Calculated properties

At the DFT (PBEsol) level, wurtzite AlN containing 33.3 at.% gadolinium relative to total cations ((0001) film, equibiaxial strain +3%, one SQS realization (Al32Gd16N48), single polarization domain) (remark: not checked against measurements) shows a piezoelectric constant e33 of 2.47 C/m², a piezoelectric constant e31 of -0.62 C/m², a piezoelectric constant e15 of -0.24 C/m² and a piezoelectric constant e31,f of a clamped film of -2.00 C/m².
According to rev-vdW-DF2, one Pd atom replacing one Si atom 4.4 Å under the Si-terminated (111) face of TiSi2 in the C54 structure (axis convention a < b < c) (remark: the clean surface is partly reconstructed) has a height of Pd above the clean surface's top atoms of -4.14 Å, a displacement of Pd from the lattice site of 0.29 Å, a distance from Pd to the nearest Si of 2.41 Å, a distance from Pd to the nearest Ti of 2.62 Å, a Bader charge of Pd of -0.97 e and a largest displacement of a host atom of 0.24 Å.
At the r2SCAN-D4//ωB97X-D3(BJ) level, electron-impact ion-pair formation from gas-phase Se(NH2) giving Se⁺ + NH2⁻ (remark: not checked against measurements) shows a thermochemical threshold energy at 0 K of 11.98 eV.
At the rev-vdW-DF2 level, dissociation of adsorbed MoO2I into MoOI* and O* on Si-terminated t-MoSi2(112) (tetragonal) (remark: this method puts whole depositions too far uphill; the surface itself rearranges) shows a reaction energy (each species adsorbed separately) of -0.07 eV.
According to RPBE//rev-vdW-DF2, CCHCHCHC adsorbed on Al/Ni-terminated NiAl(110) precovered with 8.5 O per nm² (0.94 nm² cell) (remark: the same calculation in rev-vdW-DF2 missed its lab check on clean surfaces; the layer rearranges into a higher form than its reference, and a lower one may exist) has a formation energy (against CH4(g) and H2(g)) of 8.42 eV and a change in adsorption energy from the clean surface (positive if weaker) of 0.64 eV.
At the PBEsol on rescaled r2SCAN geometries level, F migration by the interstitial mechanism in ZrN (space group Fm-3m) (remark: not checked against measurements) shows a migration barrier for diffusion in three dimensions (without zero-point energy) of 1.89 eV and a migration barrier for diffusion in three dimensions (with zero-point energy from r2SCAN) of 1.86 eV.
According to RPBE, Rh grown pseudomorphically on Pd(100) (remark: the same calculation in r2SCAN+rVV10 missed its lab check on wetting; the program warned about an electronic state; the slab's magnetism may be an artefact) has an energy per atom to add monolayer 1 from the unstrained bulk metal (negative if it wets) of 0.59 eV, a change in surface energy from the first monolayer, against the bulk metal of 1.19 J/m² and a binding energy per atom of the first monolayer against free atoms (positive if bound) of 4.40 eV.
According to DFT (r2SCAN), the Σ17 (410)[001] symmetric tilt grain boundary in rutile SnO2 (remark: not checked against measurements; a lower structure may exist; may depend on the cell's size) has a work of separation to the crystal's plain, relaxed faces of 3.02 J/m².
According to DFT (r2SCAN), P at the Σ5 (001) twist grain boundary in fcc Rh (1.38 solute atoms per nm²) (remark: this method missed its lab check) has a segregation energy from its most stable site in bulk Rh (negative if bound) (most stable site) of -1.27 eV.
At the PBEsol on HSE06 geometries level, an Al_{Hf} center in ordered Hf0.5Zr0.5O2 (space group Pc, No. 7) (polar orthorhombic phase, Hf and Zr in alternate (001) planes, charge +1, spin 1, about C1 symmetry, nucleus: Hf with 7 O at 2.02 to 2.23 Å, 3.73 Å from the atom with the most spin) (remark: a lower, rearranged state exists) shows a net spin on the atom (in its Voronoi cell) of -0.011 electrons.
According to hybrid DFT (HSE06), F on O's site in amorphous In-Ga oxide (In:Ga = 2:1) (at an O site originally bonded to Ga at 1.92 Å, Ga at 1.93 Å, In at 2.12 Å, In at 2.17 Å) (remark: a learned potential made the glass; not checked against measurements; one site in one model) has a transition level below conduction band (+1/-1) of -1.50 eV.
At the transition-state theory with Eckart tunneling on PW6B95-D3(BJ)//ωB97X-D3(BJ) level, the gas-phase abstraction Zn(C2H5)2 + CH3 → Zn(CH3CH)(C2H5) + CH4 shows a log10 of the rate constant in cm³ molecule⁻¹ s⁻¹ (100 °C, high-pressure limit) of -16.7, a log10 of the rate constant in cm³ molecule⁻¹ s⁻¹ (200 °C, high-pressure limit) of -16.0, a log10 of the rate constant in cm³ molecule⁻¹ s⁻¹ (300 °C, high-pressure limit) of -15.4 and a log10 of the rate constant in cm³ molecule⁻¹ s⁻¹ (400 °C, high-pressure limit) of -15.0.